Simulation summary

Within DFT-PBEsol, a (110)-oriented surface of WAs (I41md) (4.7 Å film) is found to have a work function Φ of 4.76 eV.
Within DFT-HSE06, a (100)-oriented surface of WTaAs3 (C2/m) (16.6 Å film) is found to have a work function Φ of 4.93 eV.